Simulation summary

When MgMoO4 (P-421m) is calculated with DFT (r2SCAN), the density is 4.67 g/cm³ and the cohesive energy is 5.54 eV/atom.

When BaAg₂InSn (I4mm, #107) is calculated with DFT (r2SCAN), the density is 7.17 g/cm³, the energy above competing phases is 16 meV/atom, the cohesive energy is 3.09 eV/atom and the states at Fermi level is 0.41 per eV per atom.

When CsKBr2 (Fm-3m) is calculated with r2SCAN+rVV10, the density is 3.92 g/cm³ and the cohesive energy is 3.14 eV/atom.

When CsAgTe (P6₃/mmc, #194) is calculated with r2SCAN+rVV10, the density is 5.57 g/cm³, the energy above competing phases is -31 meV/atom and the cohesive energy is 2.92 eV/atom.

We ran r2SCAN+rVV10 on HgSbS3 (P-1) and found that its density is 5.70 g/cm³, its energy above competing phases is 67 meV/atom and its cohesive energy is 2.73 eV/atom.

When LiMgPdSb (F4̄3m, #216) is calculated with DFT (r2SCAN), the density is 6.27 g/cm³, the energy above competing phases is 91 meV/atom, the cohesive energy is 3.09 eV/atom and the states at Fermi level is 0.10 per eV per atom.

When Tl₂SrCl₄ (I4/mmm, #139) is calculated with r2SCAN+rVV10, the density is 5.37 g/cm³, the energy above competing phases is 42 meV/atom and the cohesive energy is 3.61 eV/atom.

When LaPS (Pnma) is calculated with r2SCAN+rVV10, the density is 4.93 g/cm³, the cohesive energy is 5.48 eV/atom and the states at Fermi level is 0.005 per eV per atom.